a-Se-Sn (5 at.% Sn, balance Se) was studied in r2SCAN with HSE06's shift (remark: a learned potential made the glass), where its optical constant n at 1550 nm equals 2.759.
a-Ge-Se-Ga-As (31 at.% Se, 26 at.% Ga and 5 at.% As, balance Ge) was studied in r2SCAN with HSE06's shift (remark: a learned potential made the glass), where its optical constant n at 1550 nm equals 3.997.
a-Ge-Te-Se (39 at.% Te and 21 at.% Se, balance Ge) was studied in r2SCAN with HSE06's shift (remark: a learned potential made the glass), where its optical constant n at 1550 nm equals 3.817.
Within r2SCAN with HSE06's shift, a-As-Se-Ge (30 at.% Se and 25 at.% Ge, balance As) (remark: a learned potential made the glass) is found to have an optical constant n at 1550 nm of 3.588.
amorphous Ge10Se66Te24 was studied in r2SCAN with HSE06's shift (remark: a learned potential made the glass), where its optical constant n at 1550 nm equals 3.116.
Within r2SCAN with HSE06's shift, amorphous Ge5Te85Se10 (remark: a learned potential made the glass) is found to have an optical constant n at 1550 nm of 4.709.
a-Te-Sb-Ge-Se (25 at.% Sb, 12 at.% Ge and 12 at.% Se, balance Te) was studied in r2SCAN with HSE06's shift (remark: a learned potential made the glass), where its optical constant n at 1550 nm equals 4.665.
a-Te-Si (47 at.% Si, balance Te) was studied in r2SCAN with HSE06's shift (remark: a learned potential made the glass), where its optical constant n at 1550 nm equals 3.093.